{"compound": "Zn2SSe", "space_group": "P3m1", "system": "25% unlike-species pairs, P3m1 ordering", "method": "DFT (PBE)", "volume [Å³ per atom]": 22}
{"compound": "beryllium mercury zinc telluride BeHgZnTe3", "space_group": "Cm", "method": "HSE06@PBE", "calculated smallest direct gap [eV]": 1.712}